Simulation summary

carbon-depositing step CHC* → CH* + C* on the (111) face of molybdenum; harmonic transition-state theory on optB88-vdW//rev-vdW-DF2 (remark: the same calculation in rev-vdW-DF2 missed its lab check on barriers); log10 of the forward rate constant in s⁻¹ (200 °C) 0.3; log10 of the forward rate constant in s⁻¹ (300 °C) 2.5; log10 of the forward rate constant in s⁻¹ (400 °C) 4.2; log10 of the backward rate constant in s⁻¹ (300 °C, per site at unit coverages) 5.6
the reaction Al(CH3)2Cl* → Al(CH3)2* + Cl* on Al/Ni-terminated NiAl(110) precovered with 12.8 Al per nm², 0.94 nm² cell; harmonic transition-state theory on optB88-vdW//rev-vdW-DF2 (remark: the same calculation in rev-vdW-DF2 missed its lab check on clean surfaces' barriers; may be too fast, as any rise to the separated fragments isn't counted; further bonds break past the saddle); log10 of the forward rate constant in s⁻¹ (200 °C) 8.7; log10 of the forward rate constant in s⁻¹ (300 °C) 9.4; log10 of the forward rate constant in s⁻¹ (400 °C) 9.8; log10 of the reaction probability per collision from the gas (300 °C) 0.0